Formula & Symmetry & System & Theory & Remark & Surface energy γ [J/m^2] \\
\hline
ordered Mg$_{0.5}$Cd$_{0.5}$SnP$_{2}$ & I$\bar{4}$ & (105) slab & r²SCAN & may be polar & 0.90 \\
ditungsten boride & I4/mcm & (101) slab & r²SCAN & - & 3.50 \\
PbSn3 & P-4m2 & (100) surface & r2SCAN+rVV10 & perhaps lowered by a distortion & 0.68 \\
MnIr$_{2}$ & Cmcm & (310) slab & r²SCAN & - & 2.31 \\
YCuSe$_{2}$ & P2$_{1}$/c & (11$\bar{1}$) slab & r²SCAN & - & 0.47 \\
Y$_{3}$Cu$_{2}$Al$_{7}$ & R$\bar{3}$m & (01$\bar{1}$8) slab & r²SCAN & - & 1.51 \\
In2Sn5Bi2 & C2/m & (20-1) surface & r2SCAN+rVV10 & perhaps lowered by a distortion & 0.39 \\
Mg$_{8}$Pt$_{4}$B & Fd$\bar{3}$m & (110) slab & r²SCAN & - & 1.23 \\
PtSi15C16 & Cm & (010) surface & r²SCAN & - & 2.45 \\
BaMnF4 & Cmc21 & (061) surface & r2SCAN+U & - & 0.52 \\
CdInPS & R3m & (01$\bar{1}$8) slab & r2SCAN+rVV10 & - & 0.72 \\
CdInAsTe & R3m & (01$\bar{1}$5) slab & r²SCAN & - & 0.51 \\
Ca$_{2}$Pd$_{2}$Ag & Immm & (101) slab & r²SCAN & - & 0.97 \\
rhombohedral antimony & - & (01$\bar{1}$2) slab & r2SCAN+D4 & - & 0.40 \\
Ca3WO6 & P21/c & (100) surface & r²SCAN & perhaps lowered by a distortion & 1.23 \\
CsAg2BiS3 & P21/c & (210) surface & r2SCAN+rVV10 & - & 0.38 \\
HfNiAl & P$\bar{6}$2m & (11$\bar{2}$1) slab, without spin polarization & r²SCAN & - & 2.09 \\
In2AlP3 & I-4m2 & (116) surface & r2SCAN+rVV10 & - & 0.92 \\
sulfur trioxide & P2$_{1}$/c & (20$\bar{1}$) slab & r2SCAN+rVV10 & - & 0.13 \\
Sm$_{3}$Ni$_{6}$Ga$_{2}$ & Im$\bar{3}$m & (211) slab, without spin polarization & r²SCAN & - & 1.54 \\
lithium monoboride & P6$_{3}$/mmc & (21$\bar{3}$0) slab & r²SCAN & - & 0.84 \\
Gd$_{3}$InSi & Cmmm & (010) slab & r²SCAN & - & 1.07 \\
Zr$_{5}$Ge$_{4}$ & Pnma & (010) slab & r²SCAN & - & 1.51 \\
Li2ZnGeO4 & Pc & (011) surface & r2SCAN+rVV10 & may be polar & 1.12 \\